Simulation summary

Formula & System & Method & Remark & BE(F 1s) relative to E_vac of the surface prior to adsorption (single-line experimental calibration) [eV] \\
\hline
non-crystalline HfO₂ carrying 6.7 OH per nm² of surface & F atom (bonded to Ti; accepting an H bond from O; one of 3 alike) of intact adsorbed TiF4, coverage 0.84 per nm² & PBEsol ΔSCF on r2SCAN+rVV10 geometries & its lab check passed, but had no case like this; one small patch, and a learned potential made the glass; partly dissociated, with a bond stretched by over 18%; a bond of the surface opens & 689.43 \\